{"compound": "Ba2RuRhGe2", "space_group": "P-4m2", "method": "DFT-PBEsol", "lattice parameter a [Å]": 4.291, "length of lattice vector c [Å]": 8.300}
{"compound": "NiCu3", "space_group": "P4/mmm", "method": "DFT-r2SCAN", "lattice parameter a [Å]": 2.509, "length of lattice vector c [Å]": 7.074}
{"compound": "Sr2Pt3Ga4Sn", "space_group": "P-4m2", "method": "DFT-r2SCAN", "lattice parameter a [Å]": 4.364, "length of lattice vector c [Å]": 10.85}
{"compound": "TiRuNiAl", "space_group": "Pmmm", "system": "Ir substituting for Ru (Ir(Ru)), 1 in 8", "method": "DFT-r2SCAN", "lattice parameter a [Å]": 3.073, "lattice parameter b [Å]": 4.109, "length of lattice vector c [Å]": 4.204, "⟨dNN⟩ (dopant site, 14-fold coordination) [Å]": 2.764, "atomic volume change ΔΩ/Ω0 [%]": 0.286}
{"compound": "Sc8Hf2Zr", "space_group": "P-1", "method": "DFT-r2SCAN", "lattice parameter a [Å]": 4.563, "lattice parameter b [Å]": 7.228, "length of lattice vector c [Å]": 8.633}
{"compound": "YRuP", "space_group": "P-62m", "method": "DFT-r2SCAN", "lattice parameter a [Å]": 6.839, "length of lattice vector c [Å]": 3.775}
{"compound": "BaCaPb", "space_group": "Pnma", "system": "In substituting for Pb, 1 in 8", "method": "DFT-r2SCAN", "lattice parameter a [Å]": 8.957, "lattice parameter b [Å]": 5.337, "length of lattice vector c [Å]": 9.800, "⟨dNN⟩ (dopant site, 9-fold coordination) [Å]": 3.587, "atomic volume change ΔΩ/Ω0 [%]": 0.412}
{"compound": "TiMo2RuN4", "space_group": "P-3m1", "system": "S substituting for N (S(N)) (next to 3 Mo and 3 Ru), 1 in 16", "method": "DFT-r2SCAN", "lattice parameter a [Å]": 2.894, "length of lattice vector c [Å]": 11.23, "⟨dNN⟩ (dopant site, 6-fold coordination) [Å]": 2.287, "atomic volume change ΔΩ/Ω0 [%]": 3.263}
{"compound": "Ca3NbN3", "space_group": "Cmcm", "system": "C substituting for N (C(N)) (6-fold site), 1 in 12", "method": "DFT-r2SCAN", "lattice parameter a [Å]": 8.881, "lattice parameter b [Å]": 10.71, "length of lattice vector c [Å]": 5.078, "average nearest-neighbor distance at the doped site [Å]": 1.967, "atomic volume change ΔΩ/Ω0 [%]": 1.139}
{"compound": "In5GaSe3S3", "space_group": "P3m1", "method": "HSE06+D3", "lattice parameter a [Å]": 3.900, "length of lattice vector c [Å]": 25.17}
{"compound": "monoclinic LaTaO4", "space_group": "P21/c", "system": "Nb substituting for Ta (Nb(Ta)), 1 in 4", "method": "DFT-r2SCAN", "lattice parameter a [Å]": 7.661, "lattice parameter b [Å]": 5.576, "length of lattice vector c [Å]": 7.827, "⟨dNN⟩ (dopant site, 6-fold coordination) [Å]": 1.997, "atomic volume change ΔΩ/Ω0 [%]": -0.035}
{"compound": "Mn2CoAl", "space_group": "P4mm", "system": "Rh substituting for Co (Rh(Co)), 1 in 8", "method": "DFT-r2SCAN", "lattice parameter a [Å]": 2.971, "length of lattice vector c [Å]": 5.925, "⟨dNN⟩ (dopant site, 14-fold coordination) [Å]": 2.730, "atomic volume change ΔΩ/Ω0 [%]": 1.438}
{"compound": "Cu2ZnGeS2Te2", "space_group": "C2", "system": "P substituting for S, 1 in 8", "method": "DFT-r2SCAN", "lattice parameter a [Å]": 12.61, "lattice parameter b [Å]": 5.627, "length of lattice vector c [Å]": 5.633, "⟨dNN⟩ (dopant site, 4-fold coordination) [Å]": 2.270, "atomic volume change ΔΩ/Ω0 [%]": -0.067}
{"compound": "Mn2Ta2O7", "space_group": "C2/m", "method": "DFT-r2SCAN", "remark": "not the ground state", "lattice parameter a [Å]": 6.614, "lattice parameter b [Å]": 8.950, "length of lattice vector c [Å]": 5.367}
{"compound": "YCuO3", "space_group": "Pbcm", "system": "Zn substituting for Cu (Zn(Cu)), 1 in 8", "method": "DFT-HSE06", "lattice parameter a [Å]": 3.750, "lattice parameter b [Å]": 12.23, "length of lattice vector c [Å]": 5.272, "⟨dNN⟩ (dopant site, 4-fold coordination) [Å]": 1.903, "atomic volume change ΔΩ/Ω0 [%]": 0.500}
{"compound": "TaSi2", "space_group": "P3112", "system": "Ga substituting for Ta (Ga(Ta)), 1 in 9", "method": "DFT-r2SCAN", "lattice parameter a [Å]": 4.767, "length of lattice vector c [Å]": 6.604, "⟨dNN⟩ (dopant site, 10-fold coordination) [Å]": 2.716, "atomic volume change ΔΩ/Ω0 [%]": 0.691}
{"compound": "AgAlSiSe4", "space_group": "I-4", "system": "Hg substituting for Ag (Hg(Ag)), 1 in 5", "method": "DFT-r2SCAN", "lattice parameter a [Å]": 5.943, "length of lattice vector c [Å]": 10.02, "⟨dNN⟩ (dopant site, 4-fold coordination) [Å]": 2.849, "atomic volume change ΔΩ/Ω0 [%]": 2.121}
{"compound": "Sc4IrAl3", "space_group": "Pmmm", "method": "DFT-r2SCAN", "lattice parameter a [Å]": 3.479, "lattice parameter b [Å]": 4.635, "length of lattice vector c [Å]": 9.143}
{"compound": "Sn3Ge4", "space_group": "P1", "system": "In substituting for Sn (In(Sn)) (site 2 of 6), 1 in 12", "method": "DFT-r2SCAN", "lattice parameter a [Å]": 4.216, "lattice parameter b [Å]": 9.720, "length of lattice vector c [Å]": 10.52, "⟨dNN⟩ (dopant site, 4-fold coordination) [Å]": 2.728, "atomic volume change ΔΩ/Ω0 [%]": -0.304}
{"compound": "FeRhPd", "space_group": "P4/nmm", "method": "DFT-PBEsol", "lattice parameter a [Å]": 2.685, "length of lattice vector c [Å]": 11.02, "volumetric mass density [g/cm3]": 11.09, "⟨dNN⟩ [Å]": 2.586, "minimum atomic pair distance r_min [Å]": 2.575}
{"compound": "PtAu2Sn3", "space_group": "R-3c", "system": "In substituting for Sn (In(Sn)), 1 in 12", "method": "DFT-r2SCAN", "lattice parameter a [Å]": 7.323, "length of lattice vector c [Å]": 16.89, "⟨dNN⟩ (dopant site, 6-fold coordination) [Å]": 2.826, "atomic volume change ΔΩ/Ω0 [%]": -0.231}
{"compound": "In3Ga2P3Sb2", "space_group": "Cm", "system": "Al substituting for Ga (Al(Ga)) (next to 2 P and 2 Sb), 1 in 6", "method": "DFT-r2SCAN", "lattice parameter a [Å]": 13.99, "lattice parameter b [Å]": 4.229, "length of lattice vector c [Å]": 10.34, "⟨dNN⟩ (dopant site, 4-fold coordination) [Å]": 2.520, "atomic volume change ΔΩ/Ω0 [%]": 0.041}
{"compound": "CsCaP", "space_group": "P4/nmm", "method": "DFT-r2SCAN", "lattice parameter a [Å]": 5.082, "length of lattice vector c [Å]": 8.106}
{"compound": "Cu3Au-type Pd3Sn", "system": "Al substituting for Pd (Al(Pd)), 1 in 24", "method": "DFT-r2SCAN", "lattice parameter a [Å]": 4.003, "⟨dNN⟩ (dopant site, 12-fold coordination) [Å]": 2.798, "atomic volume change ΔΩ/Ω0 [%]": -0.007}